Simulation summary

Compound	System	Theory	q_Hirshfeld(Zr) [e]	Hirshfeld spin population on the Zr atom
gaseous Zr(NMe2)⁺	triplet, rearranged, cation of: (dimethylamido)zirconium	ωB97X-D3(BJ)	0.88	1.92